Compound & Space group & System & Method & Remark & Result \\
\hline
InSe$_2$Y & R$\bar{3}$m & - & SevenNet-l3i5 (machine-learned potential) & without LO-TO splitting & highest zone-center phonon frequency 154 cm-1 \\
CaLa$_2$O$_6$Ti & R$\bar{3}$ & - & HSE06 & - & formation energy -3.4 eV/atom \\
AlCaMgZn & F$\bar{4}$3m & P = 3 GPa & HSE06 & without LO-TO splitting & highest zone-center phonon frequency 276 cm-1 \\
CrHf$_5$ & Cmmm & - & HSE12s & - & volume 21 Å³/atom \\